First-principles data

an interstitial N2 molecule in amorphous In-Ga-Zn oxide (In:Ga:Zn = 1:4:1), at a site beside a void where it rests at charge 0 as an N2 molecule, with N bonded to Zn at 2.44 Å, and N bonded to no metal, Fermi level at the conduction band minimum, against N2 gas by DD-PBE0 (remark: a learned potential made the glass; not checked against measurements; without dispersion; one site in one model) → formation energy in charge state 0 1.08 eV
Ge–O bond cleavage in Ge(OH)<sub>3</sub>-OGe(OH)<sub>3</sub> (a cluster model of GeO<sub>2</sub>) by aqueous NH<sub>2</sub>OH attacking through its O atom, plus 3 explicit H2O, etchant conc. 1 M, proceeding associatively by r²SCAN-D4/SMD//B3LYP-D4 (remark: this method missed its lab check) → G<sub>rel</sub> of the product complex (25 °C, reference: infinitely separated reactants) 5.3 kJ/mol
cubic GaAs, B<sub>Ga</sub>, charge 0, atom: Ga with 4 As at 2.45 to 2.49 Å, 3.9 Å from the defect by PBEsol ΔSCF on r²SCAN geometries (remark: such values missed their lab check, which had only other elements; one k-point can split like atoms by about 0.3 eV) → change in gallium 2p binding energy from its perfect-crystal value 0.01 eV
wurtzite Al<sub>0.67</sub>Sc<sub>0.33</sub>N co-doped with Si on 8.33% of cation sites and C on 8.33% of anion sites, fully relaxed, single Al<sub>28</sub>Sc<sub>16</sub>Si<sub>4</sub>C<sub>4</sub>N<sub>44</sub> SQS by r²SCAN+rVV10 → mean BEC of Al perpendicular to c 2.65 e, average Born effective charge of Al along the c axis 2.76 e, mean BEC of Sc perpendicular to c 3.03 e, average Born effective charge of Sc along the c axis 3.37 e, mean BEC of Si perpendicular to c 3.05 e, average Born effective charge of Si along the c axis 3.17 e
a-SiC:H with 42 at.% H (modeled as Si<sub>40</sub>C<sub>44</sub>H<sub>60</sub>), reaction Si-CH3 + NH3 → Si-NH2 + CH4 of one molecule with one Si-CH3 bond, at one 1.88 Å bond picked as typical, with the attacked Si bonded to 4 C, and the leaving C to 3 H and 1 Si at angles of 106°, 108° and 120° to the bond, in the product by r²SCAN+rVV10 (remark: the glass is a bond-switching model) → Si–N distance (attacked atom to the molecule's N) 1.72 Å
amorphous InGaZnO<sub>4</sub>, O atom (bonded to 2 In, 1 Ga and 1 Zn; to 2 In and 2 Ga without the defect; 2.80 Å from the defect) at an O vacancy holding one H (charge -1; as H on metal; the missing O was bonded to 1 In and 2 Ga; nearest metals Ga at 1.5 Å, Zn at 1.6 Å, Zn at 2.3 Å, Ga at 2.5 Å and Ga at 3.0 Å) by r²SCAN (remark: such values missed their lab check; a learned potential made the glass; metals trap two of the electrons, and in HSE06 such forms are almost never as stable as charge +1) → ¹⁷O quadrupolar coupling constant C_Q 3.75 MHz, quadrupolar asymmetry parameter η<sub>Q</sub> 0.67
aqueous species VF<sub>2</sub>(OH)(H<sub>2</sub>O)<sub>3</sub>⁺, octahedral, S = 1/2 by B3LYP-D4/C-PCM with 12 explicit outer waters → average V–F bond length 1.846 Å, ⟨r(V–O<sub>OH</sub>)⟩ 1.705 Å, d<sub>avg</sub>(V–OH₂) 2.069 Å, number of H-bonds donated to outer-shell waters 7, number of H-bonds accepted from outer-shell waters 1
monoclinic P21/c ZrO<sub>2</sub> with 3.12% anion-site N doping and 1.56% of O sites vacant for charge compensation, epitaxially constrained to the polar phase's +2% biaxially strained (001) plane, in its own most stable orientation, Zr<sub>32</sub>O<sub>61</sub>N<sub>2</sub> cell by LDA (remark: not checked against measurements) → mean static k value at fixed strain 19.3, static permittivity normal to the film at fixed strain, with its long axis in the film's plane and its twofold axis in the film's plane 21.4, ε<sub>∞</sub> (mean) 5.37, lowest eigenvalue of the clamped static dielectric tensor 16.7, intermediate principal component of the static permittivity tensor (clamped) 19.9, largest principal static ε<sub>r</sub> at constant strain 21.4
C dangling bond (backed by three C, a C on a Si site of the top layer) with added OH near the interface of SiO2 on the polar faces of 4H-SiC (model 4), 1.1 Å inside 4H-SiC from interface 1, SiO<sub>2</sub>/4H-SiC on the (0001) Si face by HISS (remark: one site in one model; the site was built around H, so may be tight; a lower structure may be missing; not checked against measurements) → dissociation energy into the defect plus a free OH radical (positive if bound), charge 0 conserved 3.71 eV, binding energy (positive if bound) relative to a free OH radical (Fermi level at the VBM of 4H-SiC) 2.05 eV, binding energy (positive if bound) relative to a free OH radical (Fermi level at mid-gap of 4H-SiC) 3.71 eV, binding energy (positive if bound) relative to a free OH radical (Fermi level at the CBM of 4H-SiC) 3.71 eV
the aqueous oxidation of the Ge-H bond of Ge(GeH3)F2-H (a cluster model of germanium) by HO2⁻, 3 further explicit waters, etchant at 1 mol/L, an alternative to the lowest path found, multistep oxidation by LC-ωPBE-D3(BJ)/SMD//B3LYP-D4 (remark: this method missed its lab check; ωB97M-V's barriers for Ge and SiGe are far above those from measured etch rates) → Gibbs free energy barrier at 25 °C (largest rise from the reactants or any preceding minimum) 166.2 kJ/mol
N-decorated O vacancy near the interface of amorphous Al<sub>2</sub>O<sub>3</sub> on amorphous InGaZnO<sub>4</sub>, 0.7 Å into the a-InGaZnO<sub>4</sub> from interface 2 by r²SCAN (remark: one site in one model; one charge is only metastable; the glass itself may hold the carrier; the same calculation in HSE06 missed its lab check) → E(0/-1) − E<sub>V</sub>, with E<sub>V</sub> of amorphous InGaZnO<sub>4</sub> 1.52 eV
gas-phase dissociative ionization e⁻ + ZnH(NEt2) → ZnH⁺ + NEt2 + 2 e⁻ by CCSD(T)//ωB97X-D3(BJ) (remark: not checked against measurements) → thermochemical threshold at 0 K 11.15 eV
gaseous Ir(CO)(CNMe), name: carbonyl(methyl isocyanide)iridium by binary-encounter-Bethe (BEB) theory on Hartree-Fock orbitals with an ωB97M-V threshold (remark: not checked against measurements; Hartree-Fock's electronic state may differ from DFT's) → electron-impact TICS at 50 eV 14.4 Å², electron-impact TICS at 70 eV 15.3 Å², electron-impact TICS at 100 eV 15.0 Å², electron-impact TICS at 200 eV 12.2 Å², electron-impact TICS at 500 eV 7.35 Å², electron-impact TICS at 1000 eV 4.50 Å²
I-elimination step SiI<sub>3</sub>N(C(CH<sub>3</sub>)(NCH<sub>3</sub>))(CH<sub>3</sub>)(ad) → SiI<sub>2</sub>N(C(CH<sub>3</sub>)(NCH<sub>3</sub>))(CH<sub>3</sub>)(ad) + I(ad) on the Ru/Si termination of CsCl-structure RuSi(110) by optB88-vdW//rev-vdW-DF2 (remark: not checked against measurements; a lower, chelated state may have been missed) → reaction energy for separately adsorbed reactants and products -2.28 eV
surface decomposition of CH<sub>3</sub>I* to CH<sub>3</sub>* + I* on the Si termination of TaSi<sub>2</sub>(10-12) by harmonic transition-state theory on optB88-vdW//rev-vdW-DF2 (remark: the same calculation in rev-vdW-DF2 missed its lab check on barriers; the surface itself rearranges) → log10 of the reverse rate constant in s⁻¹ at 300 °C, per site at unit coverages -5.4
(0001)-oriented β-Si<sub>3</sub>N<sub>4</sub> surface exposing 6.0 Si-H sites/nm² and 6.0 NH sites/nm², reaction Si-H* + aniline → Si-NHPh* + H2, in-plane cell area 1.50 nm², pressure of the gas 10 Pa by transition-state theory on HSE06-D3(BJ)//r²SCAN+rVV10 (remark: not checked against measurements) → Arrhenius activation energy for desorption of the gaseous product at 250 °C 0.02 eV, lg(k<sub>des</sub>/s⁻¹) for gaseous product desorption, T = 250 °C 12.7
F/SiO<sub>2</sub>(0001) (α-quartz, F coverage 9.7 nm⁻²), etch step (*O)2SiF2 + CF2(g) → (*O)SiF2-CF2-*O (CF2 inserting into the Si-O back bond), simulation cell of 1.44 nm² by transition-state theory on HSE06-D3(BJ)//r²SCAN+rVV10 (remark: r2SCAN+rVV10 missed its lab check on barriers) → log₁₀[r(1 Torr, 25 °C)/s⁻¹] for reaction from the gas phase (r per free site) -11.6, log₁₀[r(1 Torr, 250 °C)/s⁻¹] for reaction from the gas phase (r per free site) -6.4, log₁₀[r(1 Torr, 600 °C)/s⁻¹] for reaction from the gas phase (r per free site) -3.5, log₁₀ of the surface reaction rate constant k (s⁻¹) from the adsorbed state at 25 °C -3.7, log₁₀ of the surface reaction rate constant k (s⁻¹) from the adsorbed state at 250 °C 2.4
CNH* → CN* + H* on C49 TiSi<sub>2</sub>(021) (Si-terminated, a < c < b setting) by rev-vdW-DF2 → N-H bond length in the transition state (breaking bond) 1.29 Å, magnitude of the imaginary frequency at the transition state in the rigid-slab approximation 889 cm⁻¹, net atomic Bader charges summed over the adsorbate in the transition state -1.07 e, ΔE<sub>ZPE</sub>‡ for the forward reaction -0.20 eV
pair of neutral Se and Xe atoms in vacuum, lowest-energy state found, with respect to the isolated atoms by scalar-relativistic r²SCAN (remark: not checked against measurements) → pair potential V(r) at r = 0.3 Å 10737.4 eV, pair potential V(r) at r = 0.35 Å 7314.5 eV, pair potential V(r) at r = 0.4 Å 5090.3 eV, pair potential V(r) at r = 0.45 Å 3591.6 eV, pair potential V(r) at r = 0.5 Å 2622.9 eV, pair potential V(r) at r = 0.6 Å 1505.4 eV
capture of a free electron by vapor-phase WF<sub>2</sub>(NH<sub>2</sub>) with dissociation to WF<sub>2</sub>⁻ + NH<sub>2</sub> by PBE0-D3(BJ)//ωB97X-D3(BJ) (remark: not checked against measurements; a ground state's spin is unsure) → thermochemical threshold at 0 K 2.85 eV
bare Mo(110) slab, MoO2Cl2 adsorbed on a full inhibitor layer of chlorotrimethylsilane (bound by SiMe3Cl → SiC3H9* + Cl*; 2.0 per nm²), in-plane cell area 1.54 nm², pressure of the gas 10 Pa by transition-state theory on optB88-vdW//r²SCAN+rVV10 (remark: not checked against measurements; the inhibitors move aside, over an unknown barrier; with estimated vibrations) → base-10 logarithm of the equilibrium fractional coverage of the intact adsorbate at 400 °C, without reactions 0.0
wurtzite AlN with 16.7% Sc on the cation sublattice, film orientation (0001), +1% biaxial strain, single quasi-random Al<sub>40</sub>Sc<sub>8</sub>N<sub>48</sub> supercell, mono-domain by r²SCAN (remark: not checked against measurements) → elastic constant C<sub>11</sub> 339 GPa, elastic constant C<sub>12</sub> 133 GPa, elastic constant C<sub>13</sub> 120 GPa, elastic constant C<sub>33</sub> 260 GPa, elastic constant C<sub>44</sub> 116 GPa
amorphous In-Zn oxide (In:Zn = 1:1), O atom (neighbours Zn at 2.00 Å (which has 3 O), Zn at 2.02 Å (5 O), In at 2.06 Å (5 O), In at 2.14 Å (5 O); 2.75 Å from the defect) at an O vacancy holding one H (charge +1; as H on metal; the missing O was bonded to 3 In and 1 Zn; nearest metals Zn at 1.9 Å, In at 2.2 Å, In at 2.6 Å, In at 2.7 Å and Zn at 2.7 Å) by HSE06 ΔSCF on r²SCAN geometries (remark: not checked against measurements; a learned potential made the glass; without the cell's charged background, about 0.2 eV higher per unit of positive charge) → E<sub>B</sub>(O 1s) − ⟨E<sub>B</sub>(O 1s, defect-free film)⟩ 0.31 eV
hcp Ru(10-10) on both sides of 3.5 O atoms per nm², written bottom/top, parallel close-packed rows by PBEsol + Landauer transport (remark: the same calculation in r2SCAN missed its lab check on sharp joins of pure metals; an idealized interface) → AR 0.355 fΩ m², average probability of electron reflection 33.3 %, Landauer conductance per unit area 0.9393 ×10¹⁵ S/m²
cubic ScAl<sub>3</sub> (Pm-3m), isolated [100] nanowire with a diameter of 1.3 nm, made, 32 atoms per unit cell, composition Al<sub>24</sub>Sc<sub>8</sub>, T = 300 K, transport along the wire axis by RPBE on rescaled r²SCAN geometries (remark: not checked against measurements) → ballistic conductance G<sub>b</sub> 5.93 G₀, ballistic electrical conductance divided by cross-section area 0.336 ×10¹⁵ S/m², ballistic conductance per unit area relative to bulk 0.585, conductivity normalised by its bulk value at the same constant τ 0.292
bare W(110) slab, MoCl5 adsorbed on a full inhibitor layer of trimethoxy(phenyl)silane (bound by SiPh(OMe)3 → SiC9H13O3* + ½ H2; 1.3 per nm²), less one molecule per cell,, in-plane cell area 1.48 nm², pressure of the gas 10 Pa by transition-state theory on r²SCAN+rVV10 (remark: not checked against measurements; with estimated vibrations) → base-10 logarithm of the equilibrium fractional coverage of the intact adsorbate at 400 °C, without reactions 0.0
gaseous IrOCl2, name: dichlorooxoiridium by PBE0-D3(BJ)//ωB97X-D3(BJ) (remark: not checked against measurements; includes a large, rough spin-orbit shift) → VEA 2.46 eV
bare Ge(100), with buckled dimers (p(2×2)), O atom (in O2; bonded to O, and to Ge of the surface; one of 2 alike) of reacted O3 (split into O (on Ge) and O2 (on Ge)), coverage 0.78 per nm² by r²SCAN+rVV10 (remark: other products may be lower) → bond distance R(O–O) 1.47 Å, O–Ge bond length to the surface 1.83 Å, vertical distance above the highest heavy atom of the adsorbate-free surface -0.1 Å
OH-covered monoclinic HfO<sub>2</sub>(-111) (2.3 terminal OH nm⁻², 2.3 bridging OH nm⁻²), band of the torsion of CH3 bonded to N (mixed with the skeletal bend at Si bonded to two C, N and O; the higher in wavenumber of 2 such; one mode per cell) at the reacting site after the step O-H* + SiMe2(NMe2)2 → O-SiMe2(NMe2)* + HNMe2, in-plane cell area of 1.3 nm² by r²SCAN+rVV10 (remark: the product may have lower forms) → fraction of the band's vibrational character from the assigned motion 65 %
CoSi<sub>2</sub>(111) (bare, Si-Co-Si termination), C atom (bonded to F, and to 3 Si of the surface) of intact adsorbed CF, adsorbed at a surface density of 0.91 × 10¹⁴ per cm² by r²SCAN+rVV10 (remark: at best metastable, as a reacted form is lower; a bond of the surface opens) → bond distance R(C–F) 1.39 Å, minimum adsorbate–substrate bond length d(C–Si) 1.99 Å, largest C(adsorbate)–Si(surface) bond distance 2.01 Å, vertical distance above the highest heavy atom of the adsorbate-free surface 0.8 Å
cubic Rh (Fm-3m), constant hydrostatic P = −2 GPa, tension ∥ [100], other σ<sub>ij</sub> relaxed, σ and ε referenced to the state under P alone by r²SCAN (remark: run without spin, though a magnetic state lies lower at the highest stress) → minimum phonon frequency over q-points commensurate with a small supercell at a tensile strain of 10% (excluding acoustic modes at Γ, imaginary given as negative) 1.17 THz
O<sub>3</sub>* → O<sub>2</sub>* + O* on Ir(111) precovered with 9.7 O/nm², in-plane cell area 1.03 nm² by RPBE//rev-vdW-DF2 (remark: the layer rearranges into a higher form than its reference, and a lower one may exist; it may split as it lands; the search may have missed a lower arrangement of the layer; the barrier may be too low, as DFT didn't follow the whole path) → E<sub>TS</sub> − E<sub>IS</sub>, with the adsorbed reactant as initial state 0.01 eV